Simulation summary

At the DFT-PBEsol level, a neutral magnesium vacancy defect (Vac(Mg)) in Sn3Mg (space group I4/mmm, tetragonal) (Mg-rich environment, 32 atoms per supercell) (remark: doubtful) shows a formation energy of 0.6 eV.
At the PBEsol+SOC level, AlNb2C MAX phase shows a density of states within about 0.4 eV of the Fermi level of 0.378 states/eV per atom.
At the DFT (r2SCAN) level, neutral antisite ruthenium on the chromium sublattice (Ru(Cr)) in RuCrNb2N2 (space group P4mm, tetragonal) (24-atom cell, μ_i = μ_i(pure element)) shows a formation energy of 0.5 eV.
According to DFT (r2SCAN), the (11-20) facet of CuCoRu2 (space group P-6m2, hexagonal) (film thickness 3.9 Å) has a calculated band gap of 0.0 eV.
According to DFT (r2SCAN), the (010) facet of ZrNa2Se3 (space group C2/m, monoclinic) (film thickness 6.0 Å) has a calculated smallest direct gap of 1.065 eV.
According to r2SCAN+rVV10, Y2Co4GaGe3 (space group P-4m2) has a density of states within about 0.4 eV of the Fermi level of 0.723 states/eV per atom.
At the DFT-PBEsol level, the (110) facet of VO2 (space group Cmcm, orthorhombic) (film thickness 4.7 Å) shows a density of states within about 0.2 eV of the Fermi level of 0.497 states/eV per atom, a spin polarisation near the Fermi level of 96.72 % and a largest spin moment on one atom of 1.293 μB.
At the DFT (r2SCAN) level, the (001) surface of Au3In (space group Pmmn) (10.3 Å film) shows a work function of 4.9 eV.